Simulation summary

When the point defect N$_\text{O}$ (site 4 of 6) in SbTiNbO$_6$ (P$\bar{1}$) (doped with 8.33% nitrogen) is calculated with LDA, the total spin magnetic moment of the cell is 1 μ_B and the max. atomic spin moment m$_s$ is 0.682 μ_B.
When the point defect N$_\text{O}$ (site 5 of 5) in MgZn$_4$O$_5$ (Cm) (doped with 6.67% nitrogen) is calculated with optB88-vdW+U, the total spin magnetic moment of the cell is 1 μ_B and the max. atomic spin moment m$_s$ is 0.369 μ_B.